Ca7PbO4Po4 (space group I-42m, tetragonal) by r²SCAN -> volume 24.6 Å³ per atom
FeCoPd2As2 (space group P-4m2) by r²SCAN (remark: doubtful) -> volume 14.2 Å³ per atom
Ni3Cu5In4 (space group P-3m1) by r²SCAN -> volume 14.2 Å³ per atom
ordered Mg0.25Zn0.75S0.25Te0.75 (space group Amm2, orthorhombic) by r²SCAN -> volume 27.3 Å³ per atom
FrAuSe (space group Cmcm, orthorhombic) by PET-MAD-S 1.6 (machine-learned potential) (remark: doubtful: it relaxed to a cell whose proportions differ from the given one's by over 8%) -> volume 38.8 Å³ per atom
ordered BaAl0.75In0.25SnH (space group P3m1, trigonal) by HSE -> volume 24.9 Å³ per atom
CrMoPt2Ni12 (space group Cmmm) by r²SCAN -> volume 11.6 Å³ per atom
Gd2Pd2In (space group P4/mbm) by PET-OMat-S (machine-learned potential) -> volume 23.0 Å³ per atom
GeC (space group P2/m) by vdW-DF3-opt1 -> volume 15.9 Å³ per atom
La2PtAuGe4 (space group P-1) by GGA-PBEsol -> volume 21.1 Å³ per atom
Cs2CaZn2SeS3 (space group Cm) by HSE -> volume 27.9 Å³ per atom
CoPtIr2Ge2Si6 (space group Pm, monoclinic) by GGA-PBEsol -> volume 15.2 Å³ per atom
ordered Ta2Mo0.5W0.5Co5 (space group Fmmm, orthorhombic) by MS-B86bl -> volume 12.5 Å³ per atom
BaTiSn2O6 (space group P4mm, tetragonal) by GGA-PBEsol -> volume 13.1 Å³ per atom
Ba3Be3As2PH3 (space group R3, rhombohedral) by GGA-PBEsol -> volume 17.6 Å³ per atom
Ta2NbMo3Co15Pt3 (space group P1, triclinic) by PET-OMat-S (machine-learned potential) -> volume 12.5 Å³ per atom